r2SCAN+rVV10 run on (101) surface of α-cristobalite SiO2 with 4.9 Q³ silanols/nm², band of the bend of CH bonded to two C and Ru (mixed with the C-C stretch of CH bonded to two C and Ru; the 4th highest in wavenumber of 6 such; 2 modes per cell) at the reacting site after the step O-H* + RuCpEt(CO)2 → O-Ru(C5H5)(CO)2* + C2H6, 1.6 nm² per periodic cell (remark: such values missed their lab check in r2SCAN+rVV10; the product may have lower forms) finished: harmonic wave number of the lowest-energy mode in the band = 1016 cm⁻¹, highest harmonic normal-mode frequency within the band = 1030 cm⁻¹